m-hafnium(IV) oxide, Y-on-Hf substitution complexed with Cu at an interstitial site, charge +1, spin 1/2, about C1 symmetry, nucleus: Y with 7 O at 2.16 to 2.34 Å, part of the defect, 3.0 Å from the atom with the most spin by hybrid DFT (HSE06) → Voronoi atomic spin population ρ -0.002 electrons, spin-up minus spin-down p occupation in the atom's PAW sphere -0.001 electrons, d-orbital spin population in the atom's PAW sphere -0.003 electrons